First-principles data

r2SCAN+rVV10 shifted to the HSE06 gap gives orthorhombic Sr₄AsNTe [Cmcm, #63] a n (E ∥ a, λ = 589 nm) of 2.94, a refractive index for 589 nm light polarised parallel to the b-axis of 2.82 and a refractive index nc at 589 nm of 2.97.

r2SCAN+rVV10 shifted to the HSE06 gap gives triclinic Sm₃CBr₅ [P-1, #2] a refractive index for 589 nm light polarised at an angle of 3° to the b-axis of 1.97, an index of refraction at 589 nm approximately perpendicular to the bc-plane of 2.60 and a refractive index at 22° from [001] at a wavelength of 589 nm of 3.72.

r2SCAN+rVV10 shifted to the HSE06 gap gives orthorhombic Ca₃GeBr₂ [Immm, #71] a n (E ∥ a, λ = 589 nm) of 2.65, a refractive index for 589 nm light polarised parallel to the b-axis of 3.30 and a refractive index nc at 589 nm of 3.26.

r2SCAN+rVV10 shifted to the HSE06 gap predicts that triclinic C₆H₁₂O₁₂·2H₂O [P-1, #2] has a refractive index at 37° from [001] at a wavelength of 589 nm of 1.57, a 589 nm refractive index along an indicatrix axis inclined at 35° to a of 1.59 and a refractive index for 589 nm light polarised at an angle of 42° to the b-axis of 1.61.

r2SCAN+rVV10 shifted to the HSE06 gap gives monoclinic MgSrRbBr₅ [C2/c, #15] a n(589 nm) for E ⊥ bc of 1.68, a refractive index nc at 589 nm of 1.69 and a refractive index for 589 nm light polarised parallel to the b-axis of 1.69.

r2SCAN shifted to the HSE06 gap predicts that monoclinic BaAlB₄O₈(OH)·H₂O [C2/c, #15] has a refractive index at 4° from [001] at a wavelength of 589 nm of 1.56, a refractive index for 589 nm light polarised parallel to the b-axis of 1.59 and an index of refraction at 589 nm approximately perpendicular to the bc-plane of 1.62.

r2SCAN+U shifted to the HSE06 gap gives inverse trirutile WV₂O₆ a n⊥c (λ = 589 nm) of 2.84 and a refractive index nc at 589 nm of 2.65.

r2SCAN shifted to the HSE06 gap predicts that monoclinic Ba₅Si₂N₆ [C2/c, #15] has a principal refractive index at 589 nm (axis nearly normal to the ab plane) of 2.54, a 589 nm refractive index along an indicatrix axis inclined at 4° to a of 2.57 and a refractive index for 589 nm light polarised parallel to the b-axis of 2.61.

r2SCAN+U shifted to the HSE06 gap gives monoclinic WTiCa₂O₆ [P2₁/c, #14] a refractive index for 589 nm light polarised at an angle of 25° to the b-axis of 0.82, a 589 nm refractive index along an indicatrix axis inclined at 26° to a of 0.98 and an index of refraction at 589 nm for light polarized perpendicular to the ab-plane of 1.63.

r2SCAN shifted to the HSE06 gap predicts that K2Ca3F8 [C2/m] has a n(589 nm) for E ⊥ bc of 1.36, a refractive index nc at 589 nm of 1.38 and a refractive index for 589 nm light polarised parallel to the b-axis of 1.38.

r2SCAN shifted to the HSE06 gap predicts that monoclinic Zr₂In₂MnS₆ [C2/m, #12] has a refractive index for 589 nm light polarised parallel to the b-axis of 3.68, a 589 nm refractive index along an indicatrix axis inclined at 7° to a of 3.76 and a principal refractive index at 589 nm (axis nearly normal to the ab plane) of 4.26.

r2SCAN shifted to the HSE06 gap+SOC predicts that AuCl [I41/amd] has a n⊥c (λ = 589 nm) of 2.56 and a refractive index nc at 589 nm of 2.70.